Simulation summary

Cd4FeOSe4 (space group No. 82), neutral H in an interstitial position, 30-atom simulation cell | r²SCAN | spin polarization P close to the Fermi level -84.88 % | total magnetization of the cell 11.33 μ_B | largest single-site spin moment (m_max) 3.348 μ_B
Hf2VS4Te2 (space group C2/m), sheet, 1 layer | LDA | spin polarization P close to the Fermi level 77.38 % | largest single-site spin moment (m_max) 1.346 μ_B
spinel Mg2VO4, Na dopant on a Mg site, 1 out of 8 | HSE06 | spin polarization P close to the Fermi level 100 % | total magnetization of the cell 3 μ_B
TiCo2Si, (110) film, about 8 Å thick, with Rh for the outermost Co | r²SCAN | spin polarization P close to the Fermi level 2.64 %
MnNi2Zn (space group No. 225), (110) surface plane, 4.0 Å thick | HSE06 (remark: doubtful) | spin polarization P close to the Fermi level -5.11 %
Sr4Cr3O10 (space group I4/mmm), N substituting for O (site 2 of 4), 5% N | r²SCAN (remark: not the ground state; doubtful) | spin polarization P close to the Fermi level 99.92 % | total magnetization of the cell 11 μ_B
cobalt monoselenide (space group No. 164), neutral Se monovacancy, 36-atom simulation cell | r2SCAN+rVV10 (remark: doubtful) | spin polarization P close to the Fermi level -23.12 % | largest single-site spin moment (m_max) 2.137 μ_B
Ir3Co5Ni2 (space group P3m1), Au substituting for Ir (next to 9 Ir and 3 Ni), 16.7% Au | GGA-PBEsol (remark: doubtful) | spin polarization P close to the Fermi level -31.50 % | total magnetization of the cell 20.12 μ_B
Ca2CoMoO6 (space group No. 87) | GGA-PBEsol (remark: doubtful: two programs disagree under PBEsol) | spin polarization P close to the Fermi level -61.52 %
ordered CoTeCl0.5Br0.5 (space group No. 25), two-dimensional (2D) nanosheet, 2L | r²SCAN (remark: doubtful) | spin polarization P close to the Fermi level 2.08 %
beta-Ti3Au, Cr dopant on a Ti site, 1 out of 24 | r2SCAN+rVV10 | spin polarization P close to the Fermi level -1.03 % | largest single-site spin moment (m_max) 2.930 μ_B
WCrMn4 (space group No. 216), Cu dopant on a Cr site, 1 out of 4 | HSE06 | spin polarization P close to the Fermi level 8.16 % | total magnetization of the cell 28.57 μ_B | largest single-site spin moment (m_max) 2.762 μ_B
Co5Pd (space group No. 123), (110) surface plane, 5.4 Å thick | AM05 (remark: doubtful) | spin polarization P close to the Fermi level -72.42 %
ordered Hf0.5Zr0.5VSe4 (space group No. 12) | r²SCAN (remark: doubtful: differences from other cells or methods may come from unequal k-meshes, smearings or other settings) | spin polarization P close to the Fermi level 69.16 %
Ni8N (space group No. 225), (111) surface plane, 4.1 Å thick | GGA-PBEsol (remark: doubtful) | spin polarization P close to the Fermi level -50.63 % | largest single-site spin moment (m_max) 0.690 μ_B
Co2PdNi (space group P3m1), Cu substituting for Pd (next to 3 Co and 9 Pd), 25% Cu | r²SCAN | spin polarization P close to the Fermi level -63.84 % | total magnetization of the cell 18.35 μ_B | largest single-site spin moment (m_max) 2.053 μ_B
Heusler FeCo2Ge | LDA (remark: doubtful) | spin polarization P close to the Fermi level -65.77 %
chromium sesquiselenide (space group No. 163) | GGA-PBEsol (remark: doubtful: the average over energy may be far from the value at the Fermi level itself, and can even change the other way) | spin polarization P close to the Fermi level 72.44 %
Co5Ni2Al7 (space group No. 2), neutral Ni monovacancy, 28-atom simulation cell | GGA-PBEsol | spin polarization P close to the Fermi level 0.18 %
gadolinium ditelluride (space group No. 129) | r²SCAN | spin polarization P close to the Fermi level 1.25 % | largest single-site spin moment (m_max) 6.775 μ_B
RuPt12Pd3 (space group No. 123), Ni dopant on a Pt site (site 4 of 5), 1 out of 24 | r²SCAN | spin polarization P close to the Fermi level -0.99 %
Ca2CoPtN (space group No. 123), neutral Co monovacancy, 30-atom simulation cell | r2SCAN+rVV10 (remark: doubtful) | spin polarization P close to the Fermi level -52.52 % | total magnetization of the cell 6.994 μ_B | largest single-site spin moment (m_max) 1.827 μ_B
TaCo2Al (space group No. 225) | SCAN+rVV10 (remark: doubtful) | spin polarization P close to the Fermi level 97.76 %
VSiSb (space group No. 129), (100) surface plane, 5.3 Å thick | MVS | spin polarization P close to the Fermi level -43.84 % | largest single-site spin moment (m_max) 1.788 μ_B